SCAN run on InAuNiSn (space group P3m1) finished: density of states within about 0.2 eV of the Fermi level = 0.440 states/eV per atom, mean Fermi velocity = 8.452 10⁵ m/s